Simulation summary

crystal; space group; functional; remark; energy of mixing ΔE_mix (reference states: SrAgAl6 and SrAgGa6, both in space group P4/mmm) [meV atom⁻¹]
SrAgAlGa5; P4mm; DFT-PBEsol; doubtful: the cell and its end members may not have kept one structure; 14.83